First-principles data

Cu5GePd6(010) surface (#65), 6.3 Å thick film
functional: r²SCAN
surface energy: 1.61 J m⁻²

F4IrO2Rb2(110) surface (#12), 20.7 Å thick film
functional: PBEsol
surface energy: 0.19 J m⁻²

Cd4HgS5(100) surface (#44), 8.3 Å thick film
functional: Stillinger-Weber (force field)
surface energy: 0.87 J m⁻²

LiAuS2 (C2/m), (110) surface, 12.6 Å film
functional: BEEF-vdW
surface energy: 0.54 J m⁻²

BaAgAlH6 (F-43m), (110) surface, 10.8 Å film
functional: r²SCAN
remark: doubtful: it includes the strain energy of another functional's geometry
surface energy: 0.30 J m⁻²

Ta5Nb4Ru (P4/mmm), (110) surface, 9.1 Å film
functional: PET-MAD-S 1.6 (machine-learned potential)
surface energy: 2.42 J m⁻²

Cd3PbSe2Te2(010) surface (#38), 10.1 Å thick film
functional: MS-PBEl
remark: doubtful: it includes the strain energy of another functional's geometry
surface energy: 0.09 J m⁻²

Sc6Se5Si(010) surface (#12), 11.5 Å thick film
functional: PBEsol
surface energy: 0.93 J m⁻²

Ba2SrAl2As4 (C2/m), (010) surface, 4.2 Å film
functional: r²SCAN
surface energy: 0.52 J m⁻²

NbW (P4/nmm), (001) surface, 12.9 Å film
functional: LDA
remark: doubtful: it includes the strain energy of another functional's geometry
surface energy: 3.28 J m⁻²

LaSiZn(11-20) surface (#194), 6.3 Å thick film
functional: BLYP
remark: doubtful: it includes the strain energy of another functional's geometry
surface energy: 1.00 J m⁻²

Mg2YIn3 (Cmmm), (100) surface, 4.5 Å film
functional: HSE06
remark: doubtful: it includes the strain energy of another functional's geometry
surface energy: 0.84 J m⁻²

Ba2PSbSn(010) surface (#11), 4.6 Å thick film
functional: LDA
remark: doubtful: it includes the strain energy of another functional's geometry
surface energy: 0.57 J m⁻²

Ag3Au2Zn6(100) surface (#12), 18.7 Å thick film
functional: LDA
remark: doubtful: it includes the strain energy of another functional's geometry
surface energy: 0.96 J m⁻²

Mn3Rh(111) surface (#221), 8.2 Å thick film
functional: HSE06
remark: doubtful: it includes the strain energy of another functional's geometry
surface energy: 2.38 J m⁻²

AgCoCu4(110) surface (#99), 5.5 Å thick film
functional: r²SCAN+rVV10
surface energy: 1.80 J m⁻²